When the band of the twist of CH2 bonded to two C (mixed with the rock of CH3 bonded to C; one mode per cell) at the reacting site before the step O-Ru(EtCp)* + N2H4 → O-Ru(NHNH2)* + EtCpH (earlier: Ru(EtCp)(dmpd) binds at O-H and loses dmpd as Hdmpd; dmpd = 2,4-dimethylpentadienyl) on (101) surface of α-cristobalite SiO2 with 4.9 Q³ silanols/nm² (cell covering 1.6 square nanometres) is calculated with rev-vdW-DF2 (remark: such values missed their lab check in r2SCAN+rVV10), the harmonic wavenumber is 1242 cm-1.
When the band of the O-H stretch of OH bonded to Al (the higher in wavenumber of 2 such; one mode per cell) at the reacting site before the step O-H* + HfCl4 → O-HfCl3* + HCl on OH-terminated amorphous Al2O3 (7.2 OH nm⁻²) (cell covering 1.1 square nanometres) is calculated with r2SCAN+rVV10 (remark: such values missed their lab check in r2SCAN+rVV10; one small patch, and a learned potential made the glass; other bonds also changed, which the equation doesn't show), the harmonic wavenumber is 3892 cm-1, the anharmonic wavenumber (Morse estimate) is 3707 cm-1 and the harmonic wavenumber with D in place of H is 2835 cm-1.
We ran PBEsol on the band of the skeletal bend at C bonded to Mo and O (mixed with the skeletal bend at Mo bonded to five C and O; the 3rd highest in wavenumber of 4 such; one mode per cell) at the reacting site after the step Mo(CO)6 → Mo(CO)5* + CO on hydroxylated monoclinic HfO2(-111), with 2.3 terminal OH and 2.3 bridging OH per nm² (1.3 nm² cell) (remark: such values missed their lab check in r2SCAN+rVV10; the product may have lower forms) and found that its harmonic wavenumber is 390 cm-1.